hexagonal Y3RhAgPdGa3 (#174) was studied in PBEsol, where its DOS near E_F (about ±0.4 eV) equals 0.700 states/eV per atom, its largest normal-mode wavenumber at the simulation cell's Brillouin-zone center equals 186.5 cm-1 and its mixing energy relative to Y3RhPd2Ga3 and Y3RhAg2Ga3 in the P-62m structure equals -2.009 meV atom⁻¹.
tetragonal Pt3PdNi4 (#99) was studied in PBEsol, where its unit cell dimension a equals 2.682 angstrom, its cell parameter along the c axis equals 14.21 angstrom, its calculated density equals 15.05 g/cm3, its avg. NN distance r_NN equals 2.551 angstrom and its separation of the closest pair of atoms equals 2.416 angstrom.
Within r²SCAN+rVV10, a Rb atom occupying a K lattice site in rhombohedral perovskite KNbO3 (site fraction 1/7) is found to have a calculated max. energy gap near E_F of 2.667 eV and a calculated occupied-unoccupied gap of 2.667 eV.
Within r²SCAN, Se substituting for Te in Hf2Te3 (R-3) (1 in 18) is found to have an energy of substitution of -0.73 eV.
Neutral antisite Sc on the Ru sublattice in hexagonal ScRuGa (#189) (supercell of 27 atoms) was studied in HSE06, where its DOS near E_F (about ±0.4 eV) equals 0.392 states/eV per atom.
Within r²SCAN+SOC, a Zn atom occupying a Pt lattice site in cubic YPtPdIn (#216) (site fraction 1/8) (remark: doubtful: it includes the strain energy of another functional's geometry) is found to have an energy of substitution of 1.25 eV.
Within HSE06, a Ga atom occupying a Sn lattice site (next to 2 S and 4 Se) in monoclinic Pb5Sn3SSe7 (#6) (site fraction 1/6) is found to have a calculated occupied-unoccupied gap of 0.000 eV.
A neutral Mn-on-Zn antisite in Mn2ZnC (P63/mmc) (32-atom cell) was studied in PBEsol (remark: doubtful: the result may have an error that comes from the set-up or the analysis), where its highest spin moment of any atom equals 3.342 μ_B.
Within AM05, tetragonal Ca4Cd3CuO8 (#139) is found to have a DOS near E_F (about ±0.4 eV) of 0.168 states/eV per atom.
Within vdW-DF2, tetragonal Ti2VSi2 (#127) is found to have a DOS near E_F (about ±0.2 eV) of 0.572 states/eV per atom.
cubic AgInSn (#216) was studied in r²SCAN, where its cell volume per atom equals 24.7 Å^3/atom.
Mo2CoNi2Si4 (Imm2) was studied in optB88-vdW (remark: doubtful: it includes the strain energy of another functional's geometry), where its ΔH_f equals -0.09 eV/atom.